CoMn [R-3m] by PBEsol -> mean Fermi velocity 3.225 10⁵ m/s
HfWO5 [Pmn21, No. 31] by LDA -> formation energy -2.99 eV per atom
wurtzite magnesium telluride, +2% isotropic strain within the (0001) plane by PBE0@PBE -> calculated band gap 3.58 eV [expt.: unstrained MgTe (β, wurtzite, P63mc): band gap = 3.49 eV (direct)]
ZnSnSe2 [Pm, No. 6] by HSE06@PBE -> calculated smallest direct gap 1.571 eV